NO3Br (space group P212121) was studied in r²SCAN+rVV10, where its shear modulus equals 5.7 GPa, its Young's modulus equals 15.3 GPa, its Poisson ratio equals 0.33, its density equals 3.09 g/cm³, its hydrostatic bulk modulus equals 13.4 GPa and its universal anisotropy index equals 14. Hf3TaAl8 (space group R3m) was studied in DFT (r2SCAN), where its shear modulus equals 103 GPa, its Young's modulus equals 246 GPa, its Poisson ratio equals 0.20, its density equals 7.73 g/cm³, its hydrostatic bulk modulus equals 135 GPa and its universal anisotropy index equals 0.04. BaTiTeO6 (space group P312) was studied in DFT (r2SCAN), where its shear modulus equals 41.2 GPa, its Young's modulus equals 108 GPa, its Poisson ratio equals 0.31, its density equals 4.98 g/cm³, its hydrostatic bulk modulus equals 89.5 GPa and its universal anisotropy index equals 1.4. stannic selenide (SnSe2) (space group I-42d) was studied in r²SCAN+rVV10, where its shear modulus equals 11.2 GPa, its Young's modulus equals 28.2 GPa, its Poisson ratio equals 0.26, its density equals 5.03 g/cm³, its hydrostatic bulk modulus equals 16.8 GPa and its universal anisotropy index equals 3.2. Measurements on SnSe2 (trigonal, P-3m1) find a density of 6.01 g/cm³.